[r2SCAN] Lu2YCu in P4/mmm, tetragonal: volume = 25.3 Å³ per atom
[HSE06+D3] Cs2(NO2)Cl in Amm2, orthorhombic: volume = 24.9 Å³ per atom